Simulation summary

According to HSE06@PBE, WMoO6 (space group P4mm) has a theoretical band gap of 1.80 eV.